Simulation summary

Within RPBE on rescaled r²SCAN geometries, I bound to the N vacancy in Ti2N [P42/mnm] (remark: not checked against measurements; the lowest interstitial has a host atom off its site, which may take a high barrier to reach; in the undisturbed crystal it would dissolve less, bind to vacancies more strongly and perhaps move faster; the small cell strains the interstitial, raising its energy) is found to have a log₁₀ cv for 50% I trapping at 100 °C (cv in vacancies per host atom) of -16.5, a log₁₀ cv for 50% I trapping at 400 °C (cv in vacancies per host atom) of -9.4 and a log₁₀ cv for 50% I trapping at 800 °C (cv in vacancies per host atom) of -6.0.